Calculated properties

Si₃C₂Ge (P3m1), neutral Si interstitial, calculated in a cell of 24 atoms by PBEsol => greatest distance moved by any host atom 2.288 angstrom
B20 CoSi (P213), (001) surface, 8.9 Å film by PET-OMat-S (machine-learned potential) => surface energy 1.9 J/m^2
SiO2, (100) film, about 8 Å thick, with Se for the outermost O by PBE+D3(BJ) => WF 3.6 eV
A-type Gd₂O₃, (0001) slab, 17.9 Å thick film by WC => largest atomic spin magnetic moment 6.889 Bohr magnetons
SnGe₅Si₂ (P3m1), neutral Ge antisite on the Si site (site 1 of 2), calculated in a cell of 32 atoms by PBE => DOS near E_F (about ±0.4 eV) 0.082 states/eV per atom
CoNiSi₂ (Pmc2₁), (010) slab, 11.5 Å thick film by LDA => WF 4.1 eV
In3Ga3Al2P8 (C2) by PBEsol (remark: doubtful: it includes the strain energy of another functional's geometry) => Ga₃AlP₄–In₃AlP₄ mixing energy (Pmm2 endmembers as reference) 5.128 meV per atom
TiAlO₃ (R3c) by optB86b-vdW => DOS near E_F (about ±0.4 eV) 0.507 states/eV per atom, electron spin polarization in an energy window around E_F 92.32 %, largest atomic spin magnetic moment 0.909 Bohr magnetons